When orthorhombic CdSn2O5 (space group Cmcm, No. 63) ((001) in-plane biaxial strain of -1.5%) is calculated with PET-OMat-S (machine-learned potential), the strain energy is 4.795 meV/atom and the average in-plane normal stress (+ tensile, − compressive) is -3.518 GPa. When hexagonal LaIr3Ge2 (space group P6/mmm, No. 191) (under uniaxial strain of +3% in the [1-100] direction, other dimensions fixed) is calculated with MACE-MPA-0 (machine-learned potential), the strain energy is 14.22 meV/atom and the axial stress under uniaxial loading (tensile positive) is 8.075 GPa. When monoclinic Al4SbPAs2 (space group Pm, No. 6) (under uniaxial strain of +1.5% in the [001] direction, other dimensions fixed) is calculated with GFN1-xTB (tight binding), the strain energy is 1.558 meV/atom and the axial stress under uniaxial loading (tensile positive) is 1.505 GPa. When orthorhombic NbReB (space group Fmmm, No. 69) (under uniaxial strain of +3% in the [001] direction, other dimensions fixed) is calculated with SevenNet-l3i5 (machine-learned potential), the strain energy is 15.61 meV/atom and the axial stress under uniaxial loading (tensile positive) is 12.57 GPa. When hexagonal GeSb4Te7 (space group P-3m1) (-1.2% biaxial strain in the (0001) plane) is calculated with rVV10, the strain energy is 2.040 meV/atom and the average in-plane normal stress (+ tensile, − compressive) is -0.834 GPa. When Sr2TiMnO6 (space group P4/mmm) (+2.4% uniaxial strain along [110]) is calculated with PET-OMat-S (machine-learned potential) (remark: not the ground state), the strain energy is 5.131 meV/atom and the axial stress under uniaxial loading (tensile positive) is 5.592 GPa. When tetragonal K4OI2 (space group I4/mmm, No. 139) ((100) in-plane biaxial strain of +2%) is calculated with PBE, the strain energy is 2.336 meV/atom and the average in-plane normal stress (+ tensile, − compressive) is 0.532 GPa. When hexagonal InN ((0001) plane strained biaxially by +3%, remaining dimensions unchanged) is calculated with PBE0 (remark: doubtful: it includes the strain energy of another functional's geometry), the strain energy is 24.30 meV/atom. When Na6AsPSe8 (space group P-4) (-0.75% biaxial strain in the (001) plane) is calculated with MACE-MPA-0 (machine-learned potential) (remark: doubtful), the strain energy is 0.342 meV/atom and the average in-plane normal stress (+ tensile, − compressive) is -0.282 GPa. When TiTaWSi6 (space group P2) (-3% uniaxial strain along [001]) is calculated with PET-OMat-S (machine-learned potential), the strain energy is 14.16 meV/atom and the axial stress under uniaxial loading (tensile positive) is -11.04 GPa. We ran GFN1-xTB (tight binding) on trigonal WMoS3Se (space group P3m1, No. 156) (-3.6% uniaxial strain parallel to [0001]) and found that its strain energy is 7.286 meV/atom and its axial stress under uniaxial loading (tensile positive) is -4.035 GPa. We ran PBE+D3(BJ) on orthorhombic S (space group Pbam, No. 55) (under uniaxial strain of +2% in the [001] direction, other dimensions fixed) (remark: doubtful) and found that its strain energy is 5.512 meV/atom. We ran CHGNet 0.3.0+D3(BJ) (machine-learned potential) on rhombohedral Bi2Te3 (space group R-3m, No. 166) ((0001) in-plane biaxial strain of -0.5%) and found that its strain energy is 0.152 meV/atom and its average in-plane normal stress (+ tensile, − compressive) is -0.149 GPa. We ran PBEsol on trigonal MgZn3O4 (space group P3m1, No. 156) ((0001) in-plane biaxial strain of -1%) and found that its strain energy is 1.703 meV/atom and its average in-plane normal stress (+ tensile, − compressive) is -2.169 GPa. When rutile ZnF2 (space group P4_2/mnm, No. 136) (-1.5% uniaxial strain parallel to [001]) is calculated with PBE, the strain energy is 1.068 meV/atom and the axial stress under uniaxial loading (tensile positive) is -1.700 GPa. We ran SevenNet-l3i5 (machine-learned potential) on monoclinic In2GaAlS5O (space group Cm, No. 8) (-1.2% uniaxial strain parallel to [010]) and found that its strain energy is 0.847 meV/atom and its axial stress under uniaxial loading (tensile positive) is -1.145 GPa. When orthorhombic Al3PN2 (space group Cmc2_1, No. 36) (under uniaxial strain of -4.5% in the [001] direction, other dimensions fixed) is calculated with CHGNet 0.3.0 (machine-learned potential), the strain energy is 12.87 meV/atom and the axial stress under uniaxial loading (tensile positive) is -6.544 GPa. When cubic SrTiO3 (space group Pm-3m, No. 221) (+2.4% uniaxial strain parallel to [111]) is calculated with rigid-ion Morse (force field), the strain energy is 6.375 meV/atom and the axial stress under uniaxial loading (tensile positive) is 7.011 GPa. When B4 MgO ((11-20) in-plane biaxial strain of +1.5%) is calculated with SCAN, the strain energy is 2.566 meV/atom and the average in-plane normal stress (+ tensile, − compressive) is 2.654 GPa. When tetragonal AlCu (space group P4/mmm, No. 123) ((001) plane strained biaxially by +2.25%, remaining dimensions unchanged) is calculated with PBEsol (remark: doubtful), the strain energy is 10.35 meV/atom. We ran revPBE on tetragonal ScSnSe2I (space group I-4m2, No. 119) (+2% uniaxial strain parallel to [001]) and found that its strain energy is 2.162 meV/atom and its axial stress under uniaxial loading (tensile positive) is 0.996 GPa. When D022 NbAl3 (+0.75% [110]/[001] shear strain) is calculated with PET-OMat-S (machine-learned potential), the strain energy is 0.286 meV/atom and the shear stress σs is 0.748 GPa. We ran PET-OMat-S (machine-learned potential) on VTaO4 (space group I41md) (-1% biaxial strain in the (001) plane) and found that its strain energy is 2.645 meV/atom and its average in-plane normal stress (+ tensile, − compressive) is -3.704 GPa. We ran MACE-MPA-0+D3(BJ) (machine-learned potential) on AgCuSe (space group Cmcm) (+3.6% shear strain between [001] and [100]) and found that its strain energy is 1.413 meV/atom and its shear stress σs is 0.659 GPa. When tetragonal LiZnPS4 (space group I-4, No. 82) ((001) in-plane biaxial strain of -1.5%) is calculated with SevenNet-l3i5 (machine-learned potential), the strain energy is 0.908 meV/atom and the average in-plane normal stress (+ tensile, − compressive) is -0.437 GPa. When In3GaPAs3 (space group R3m) (-1.5% uniaxial strain along [11-20]) is calculated with PBEsol, the strain energy is 1.497 meV/atom and the axial stress under uniaxial loading (tensile positive) is -1.156 GPa. We ran rigid-ion Morse (force field) on monoclinic SnGe3O8 (space group C2/m, No. 12) (+0.5% uniaxial strain parallel to [001]) and found that its strain energy is 0.221 meV/atom and its axial stress under uniaxial loading (tensile positive) is 1.451 GPa. When LiAgSe (space group P4/nmm) (-2% biaxial strain in the (001) plane) is calculated with PBEsol, the strain energy is 4.756 meV/atom and the average in-plane normal stress (+ tensile, − compressive) is -2.244 GPa. When an ultrathin sheet of PbSnO2 (+1% in-plane biaxial strain) is calculated with WC, the strain energy is 1.114 meV/atom and the average in-plane stress (tensile positive) is 0.636 N/m. When orthorhombic MnVO4 (space group Cmcm, No. 63) (under uniaxial strain of +3% in the [100] direction, other dimensions fixed) is calculated with LDA (remark: doubtful), the strain energy is 7.296 meV/atom. When monoclinic Nb6As5P (space group C2, No. 5) ((001) in-plane biaxial strain of +1%) is calculated with PET-OMAD-S (machine-learned potential), the strain energy is 3.465 meV/atom and the average in-plane normal stress (+ tensile, − compressive) is 3.278 GPa. When C40 CrSi2 (space group P6_222, No. 180) (+1% uniaxial strain parallel to [0001]) is calculated with SevenNet-0 (machine-learned potential), the strain energy is 0.682 meV/atom and the axial stress under uniaxial loading (tensile positive) is 1.728 GPa.